Within PBEsol + Landauer transport, the Σ11 (332)[1-10] symmetric tilt grain boundary in fcc Cu (remark: the same calculation in r2SCAN missed its lab check) is found to have an area-normalized resistance of 0.184 fΩ m², an electron reflection coefficient R (mean) of 17.1 % and an area-normalised Landauer conductance, G/A of 0.9306 ×10¹⁵ S/m². Within r2SCAN with half a core hole, an O atom (of a hydroxyl; neighbours Zn at 2.11 Å (which has 4 O), In at 2.26 Å (6 O), In at 2.28 Å (5 O); H at 0.977 Å; 0.98 Å from the defect) at interstitial H (charge +1; as a hydroxyl; nearest metals In at 2.6 Å, In at 2.7 Å, Zn at 2.9 Å, In at 2.9 Å and In at 3.1 Å) in a-In–Ga–Zn–O with cation ratio In:Ga:Zn = 3:1:1 (spectral broadening 1 eV, measured ZnO peak used as the energy calibration standard) (remark: such values missed their lab check; a learned potential made the glass) is found to have a rising-edge energy at 0.25 Mb in the O K-edge absorption spectrum of 533.42 eV, an O K-edge XAS intensity-weighted average energy (IWAE, 528–548 eV) of 539.88 eV, an O K-edge XAS peak position (1st of 2 peaks) of 535.2 eV and an O K-edge NEXAFS peak energy (2nd peak out of 2) of 538.8 eV. An O monovacancy complexed with an In atom occupying a Hf lattice site in monoclinic HfO2 (charge -2, spin 1/2, on the O site with 3 Hf at a mean 2.08 Å, about C1 symmetry, nucleus: Hf with 6 O at 2.10 to 2.24 Å, with the most spin) was studied in DFT-HSE06 (remark: hardly checked against measurements for such a metal; the orbital term is left out, and may be large; the isotropic part lacks core polarization), where its isotropic hyperfine coupling constant of ¹⁷⁷Hf equals -29.0 MHz and its ¹⁷⁷Hf dipolar HFC A_dip (A∥ = A_iso + 2A_dip) equals 8.77 MHz. Within harmonic transition-state theory on r2SCAN+rVV10//rev-vdW-DF2, the reaction Co(PF2)(PF3)2* → Co(PF3)2* + PF2* on Al/Co-terminated CoAl(110) (remark: the same calculation in rev-vdW-DF2 missed its lab check on barriers; the energy of spin polarization is rev-vdW-DF2's; no saddle, as the path falls straight to the products; the slab's lower magnetic state isn't used) is found to have a 300 °C reverse rate constant per site at unit coverages, log10(k/s⁻¹) of 7.9. the surface step (CH3)3CN* + O* → CH3C(CH2)(CH3)N* + OH* on the (110) face of tungsten was studied in RPBE//rev-vdW-DF2 (remark: not checked against measurements), where its ΔE of reaction with adsorbates at infinite separation equals 1.17 eV. *SiF3 → *SiF2 + *F over Mo(321) was studied in RPBE//rev-vdW-DF2 (remark: not checked against measurements), where its ΔE of reaction with adsorbates at infinite separation equals -0.74 eV. Within optB88-vdW//rev-vdW-DF2, SiH3CH3 adsorbed on Si-terminated HfSi(210) (axes b < c < a) (remark: the same calculation in rev-vdW-DF2 missed its lab check) is found to have an adsorption energy ΔE_ads (exothermic negative) of -1.20 eV and a formation energy taking CH4(g), SiH4(g) and H2(g) as reference states of -0.96 eV. Within DFT-r2SCAN, an O atom (bonded to 1 In, 1 Ga and 1 Zn; 3.00 Å from the defect) at interstitial H (charge +1; as a hydroxyl; nearest metals Ga at 2.5 Å, Ga at 2.6 Å, Zn at 2.6 Å, In at 2.7 Å and Ga at 2.9 Å) in amorphous InGaZnO4 of low density (5.24 g/cm³) (remark: such values missed their lab check; a learned potential made the glass) is found to have a ¹⁷O NMR quadrupolar coupling parameter C_Q of -4.59 MHz and a η_Q of 0.75. Within ωB97M-V//r2SCAN+rVV10, the reaction OH* + iPrOH → OiPr* + H2O (iPrOH = isopropanol) on a-SiO2 with an OH site density of 4.1 sites/nm² (slab cell with a surface area of 1.45 nm²) (remark: not checked against measurements; one patch of a glass that a learned potential made; the gaseous product is hardly bound there; the slab has a lower form) is found to have a reaction energy to the adsorbed products, relative to the separated reactants of -0.21 eV. An O atom (bonded to 1 In, 1 Ga and 2 Zn; 2.92 Å from the defect) at interstitial H (charge +1; as a hydroxyl; nearest metals Ga at 2.5 Å, Zn at 2.6 Å, In at 2.8 Å, In at 2.8 Å and In at 3.0 Å) in a-In–Ga–Zn–O with cation ratio In:Ga:Zn = 2:2:1 was studied in DFT-r2SCAN (remark: not checked against measurements; a learned potential made the glass; without the cell's charged background, about 0.2 eV higher per unit of positive charge; with the core hole its sign may differ), where its initial-state contribution to the O 1s binding energy shift from the average over O atoms in the defect-free film equals 0.22 eV and its O 1s binding energy shift in the initial-state approximation, relative to the same atom without the defect equals 0.09 eV. An O atom (bonded to 4 Zn at 1.94 to 2.03 Å; 1.8 Å into the amorphous InGaZn4O7 from the interface) in a stack of amorphous Al2O3/amorphous InGaZn4O7 heterostructure was studied in HSE06 ΔSCF (remark: atoms' shifts narrowly missed their lab check; one small model of the interface), where its O 1s core-electron binding energy shift (ΔCEBE), with the a-InGaZn4O7 interior average set to zero equals 1.03 eV. Within scalar-relativistic r2SCAN, the titanium–lead neutral-atom pair in isolation (lowest-lying state found, central collision (b = 0), energy in the centre-of-mass frame) (remark: not checked against measurements; r2SCAN's free Ti atom has a configuration that isn't the lowest in CCSD(T); lacks spin-orbit coupling, which matters here) is found to have an internuclear separation at closest approach for E = 1 eV of 2.082 Å, an internuclear separation at closest approach for E = 3 eV of 1.952 Å, an internuclear separation at closest approach for E = 10 eV of 1.720 Å, an internuclear separation at closest approach for E = 30 eV of 1.465 Å and an internuclear separation at closest approach for E = 100 eV of 1.162 Å. Within r2SCAN+rVV10//rev-vdW-DF2, the decomposition of adsorbed Al(N(CH3)2)F to adsorbed AlF and N(CH3)2 on the aluminum-terminated (110) surface of γ-TiAl (remark: the same calculation in rev-vdW-DF2 missed its lab check; the slab's lower magnetic state isn't used) is found to have a forward barrier E_a,fwd, referenced to the adsorbed reactant of 0.99 eV. Within rev-vdW-DF2, the reaction TiCp(NH)* → TiCpN* + H* on N/Ti-terminated TiN(100) (remark: this method missed its lab check; the barrier may be too low, as DFT didn't follow the whole path) is found to have a forward barrier E_a,fwd, referenced to the adsorbed reactant of 1.05 eV. Interstitial H complexed with a Ga atom occupying a Si lattice site in 4H-SiC (space group P63mc, hexagonal) (4H polytype, charge 0, C1 symmetry, local vibrational mode: the highest of 3, mainly a stretch of C-H) was studied in DFT-r2SCAN, where its kinetic energy distribution (KED) fraction for the H atom in the defect equals 0.93, its fraction of the mode's kinetic energy on a C atom 1.10 Å from the defect's H atom equals 0.07 and its vibration angle of the defect's H atom with respect to the c-axis equals 86 deg. δ-AuSn (r2SCAN-optimized geometry) was studied in HSE06 + Boltzmann transport with a constant mean free path (remark: the same calculation in r2SCAN missed its lab check), where its low-field Hall coefficient R_0 for H ∥ a at T = 295 K equals -1.20 ×10⁻¹⁰ m³/C, its ordinary weak-field Hall coefficient at 295 K with the field along the c axis (negative for electron-like carriers) equals -2.02 ×10⁻¹⁰ m³/C and its ordinary R_H at 295 K (low-field limit, directional average, negative if electron-like) equals -1.47 ×10⁻¹⁰ m³/C.